Calculated properties

We ran DFT (LDA) on NbW3S8 (space group Pmm2) (+0.75% shear strain between [100] and [001]) and found that its density of states within about 0.4 eV of the Fermi level is 0.230 states/eV per atom. When Pb₂RuNbO₆ (space group No. 123) (at the lattice parameters of Ba₂RuNbO₆) is calculated with DFT (PBE), the calculated band gap is 0.00 eV. We ran DFT (LDA) on a sheet of PbO and found that its electron affinity is 2.34 eV. When GaB₅P₃As₃ (space group No. 156) is calculated with DFT (r2SCAN), the density is 4.400 g/cm³, the mean distance to the nearest neighbour is 2.040 Å, the lattice constant a is 3.361 Å, the lattice constant c is 17.03 Å and the mean distance from the B site to its 4 nearest neighbours is 2.043 Å. We ran DFT (PBEsol) on WIr3O8 (space group C2/m) (-1.5% biaxial strain in the (100) plane) and found that its lattice constant a is 9.358 Å, its lattice constant b is 6.177 Å, its lattice constant c is 4.450 Å, its density is 11.47 g/cm³, its mean distance to the nearest neighbour is 1.957 Å and its shortest distance from O to its first shell of neighbours is 1.944 Å. When Ga5AlP6 (space group P3m1) (-0.5% uniaxial strain along [1-100]) is calculated with DFT (PBEsol) (remark: doubtful), the mean electron mass is 0.36 electron masses. We ran DFT (PBEsol) on Fe₂CoPt₂Ir₃ (space group No. 25) (-1% biaxial strain parallel to (010)) and found that its net moment is 0.91 μB per atom. We ran DFT (PBE) on Cd₃ZnTe₂Se₂ (space group No. 35) (-0.5% biaxial strain parallel to (010)) and found that its mean electron mass is 0.05 electron masses. When Na₂H₂SbBr (space group No. 6) (at the lattice parameters of Na₂H₂SbCl) is calculated with DFT (PBE), the mean distance to the nearest neighbour is 2.271 Å and the mean distance from the Br site to its 5 nearest neighbours is 2.965 Å. When In2O (space group Pn-3m) is calculated with PBEsol+SOC, the volume is 21.1 Å³ per atom. In the lab, unstrained MgGeN2 (Pna21) shows a density of 4.41 g/cm³ (X-ray density, X-ray powder diffraction). We ran DFT (PBEsol) on MgGeN₂ (space group No. 160) (-0.8% biaxial strain parallel to (0001)) and found that its lattice constant a is 3.174 Å, its lattice constant c is 16.25 Å, its density is 4.391 g/cm³, its mean distance to the nearest neighbour is 1.870 Å, its shortest distance from Mg to its first shell of neighbours is 1.983 Å and its longest distance from Mg to its first shell of neighbours is 2.141 Å. We ran DFT (LDA) on GeBi₂Sb₂Te₇ (space group No. 164) (+3% biaxial strain parallel to (0001)) and found that its energy relative to the unstrained cell is 12.82 meV/atom and its mean in-plane stress, positive in tension is 2.116 GPa.